First-principles data

tetragonal ordered Ir₃Sn₀.₅Ge₀.₅ in I4̄2m
functional: DFT (PBEsol)
N(E) within ~0.4 eV of EF: 0.690 states/eV per atom

monoclinic MoSeTe in Pm
functional: revTPSS
N(E) within ~0.4 eV of EF: 0.320 states/eV per atom

paramontroseite vanadium dioxide, under uniaxial strain of -2% in the [001] direction
functional: BEEF-vdW
N(E) within ~0.4 eV of EF: 0.510 states/eV per atom
spin polarization near the Fermi level: 95.31 %
maximum site-projected spin moment: 1.050 μB

SnTaPt2Se8 in P2/m
functional: DFT (PBEsol)
N(E) within ~0.4 eV of EF: 0.271 states/eV per atom